Computed values

| compound | space group | case | theory | remark | substitution energy [eV] |
|---|---|---|---|---|---|
| BaCa3Al8 | Cm | In substituting for Al (site 2 of 4), 1 in 24 | DFT-PBEsol | - | 0.0 |
| TaCrGaC | P-3m1 | Se substituting for C (next to 6 Cr), 1 in 8 | hybrid DFT (HSE06) | - | 2.5 |
| MgHg3Se4 | P-43m | Br substituting for Se, 1 in 16 | DFT (LDA) | doubtful: it includes the strain energy of another functional's geometry | -0.2 |
| RuPtAl4 | R-3m | Hg atom occupying an Al lattice site (4-fold site), 1-in-16 replacement | PET-OMat-S (machine-learned potential) | - | 1.8 |
| trirutile MgBi2O6 | - | Ir atom occupying a Bi lattice site, 1-in-8 replacement | DFT (LDA) | doubtful: it includes the strain energy of another functional's geometry | 0.5 |
| Ba2InGa3Ge4 | P-4m2 | Zn atom occupying an In lattice site, 1-in-4 replacement | PET-MAD-S 1.6 (machine-learned potential) | - | -0.3 |
| Ba4PdCuZn2 | P-6m2 | Ga atom occupying a Zn lattice site (next to 3 Pd), 1-in-8 replacement | DFT (r2SCAN) | - | -0.4 |
| tungsten tetrachloride oxide | I4 | vanadium atom occupying a W lattice site, 1-in-5 replacement | hybrid DFT (HSE06) | doubtful: it includes the strain energy of another functional's geometry | 1.1 |
| Ti2PtNiGe2 | P-4m2 | As atom occupying a Ge lattice site, 1-in-8 replacement | DFT (r2SCAN) | - | 0.2 |
| La2MoO6 | I41/acd | Cu substituting for Mo, 1 in 4 | DFT-PBEsol | - | 11.3 |
| Sn4S6SeTe | P3m1 | Sb atom occupying a Sn lattice site (site 4 of 4), 1-in-16 replacement | optB88-vdW | doubtful: it includes the strain energy of another functional's geometry | 0.8 |
| La5GaTe8 | I-4 | Ca atom occupying a La lattice site (site 2 of 2), 1-in-10 replacement | r2SCAN+SOC | doubtful: it includes the strain energy of another functional's geometry | 1.3 |
| CaAg2In2 | Fmmm | Na atom occupying a Ca lattice site, 1-in-6 replacement | PET-OMAD-S (machine-learned potential) | - | 1.2 |
| Ru5PdGa6 | C2/m | Pb atom occupying a Ga lattice site (next to 6 Ga, 1 Pd and 7 Ru), 1-in-12 replacement | DFT-PBEsol | - | 2.2 |
| Cs2AgBiCl6 double perovskite | Fm-3m | K substituting for Ag, 1 in 4 | MACE-MPA-0 (machine-learned potential) | doubtful | -2.8 |
| AgAl4 | I4/mmm | Li atom occupying an Ag lattice site, 1-in-5 replacement | WC | doubtful: it includes the strain energy of another functional's geometry | -0.4 |